crystal  space group  theory  formation energy [eV per atom]  lab value
CoFeGe₄  I422, tetragonal  r²SCAN  0.12  -
Cs2K2TeO5  P42/mnm  r²SCANh  -1.59  -
BeZn₇Cd₈Te₁₂Se₄  P1, triclinic  HSEsol  -0.60  -
2H-barium cobaltate  P6₃/mmc, hexagonal  r²SCAN+U  -1.96  -
Co₄NaO₈  R3̄m, rhombohedral  r²SCAN  -1.27  -
NbInO₃  C2/m, monoclinic  r²SCAN  -2.28  -
Ca6Pt5  Immm  r²SCAN  -0.91  -
OsTa₈  R3̄, rhombohedral  r²SCAN  -0.16  -
Ti₁₅ZrBi₁₆O₅₆  P1̄, triclinic  r²SCAN  -2.41  -
In2BiAs  I-42d  PBEsol  -0.06  -
K2SrTa2O7  I4/mmm  r²SCAN  -3.01  -
MnCo3Ge2  P-3m1  r²SCAN  -0.19  -
chalcopyrite silver indium ditelluride  -  HSE06+D3  -0.30  formation enthalpy -123 kJ/mol
OsCd8Ge7P16  I-4  r²SCANh  -0.15  -
In₂Ni₂₁P₆  Fm3̄m, cubic  r²SCAN  -0.41  -
Bi₂AgLa  P4/nmm, tetragonal  r²SCAN+rVV10  -0.70  -
Al₂RbGe₂  P3̄m1, trigonal  r²SCAN  -0.14  -
LuPt2B  P6222  r²SCAN+rVV10  -1.06  -
Zn₂SiSe₄  I4̄, tetragonal  r²SCAN  -0.69  -
CsCl-type ruthenium monosilicide  -  r²SCAN  -0.65  RuSi (phase not stated): formation enthalpy -84.5 kJ/mol (298 K)
ErPdTl  P-62m  r²SCAN  -0.73  -
Sn₁₅Ca₈GeO₄₀  Cm, monoclinic  HSE06  -1.98  -
TbVO4  I41/amd  r²SCAN  -3.31  -
SiPN₃  P2₁, monoclinic  r²SCAN+rVV10  -0.86  -